DFT results

| Crystal | Symmetry | Case | Method | Result | expt. |
|---|---|---|---|---|---|
| L12 MnPt3 | Pm-3m | - | r²SCAN-L | density of states within about 0.4 eV of the Fermi level 0.778 states/eV per atom; spin polarisation near the Fermi level 23.47 %; largest spin moment on one atom 3.853 μB | ordered moment = 3.6 μB (for Mn) |
| Au3Al2 | Pnma | Ag substituting for Au (next to 6 Al and 4 Au), 1 in 24 | MACE-MPA-0 (machine-learned potential) | substitution energy 0.65 eV | - |
| La2AgSi | - | thin film exposing the (010) face, ≈9-Å-thick layer with the outermost Ag substituted by Li, indices in the ordered crystal's lattice basis | AM05 | calculated band gap 0.00 eV | - |
| NaNpCO5 | Pmn2_1 | (1 0 0) face, 4.9-Å-thick slab | HSEsol | largest spin moment on one atom 1.498 μB | - |
| chalcopyrite AgInSe2 | I-42d | (1 1 0) face, 4.3-Å-thick slab | HSE06 | calculated band gap 2.82 eV | bulk AgInSe2 (chalcopyrite, I-42d): band gap = 1.24 eV (direct) |
| La3Ta2N6 | I4/mmm | - | PBEsol | energy of formation -1.52 eV per atom | - |
| Fe3Co3Ni | I4mm | - | PBEsol | lowest optical phonon at the zone centre (negative if imaginary) 82.19 cm⁻¹ | - |
| ordered WS0.5Se0.5Te | P3m1 | neutral tungsten-site vacancy (next to 3 S and 3 Te), supercell size: 24 atoms | r²SCAN+rVV10 | mean outward shift of the defect site's first shell of neighbours 0.003 Å; largest shift of a host atom 0.364 Å | - |